First-principles data

HISS run on monoclinic HfO2 (P21/c), Zr on Hf's site, net spin 0 μB at charge 0 and 1 μB at charge -1 (remark: the host also self-traps holes; such values missed their lab check) finished: E_em for hole capture at q = -1 (vertical, if radiative) = 5.33 eV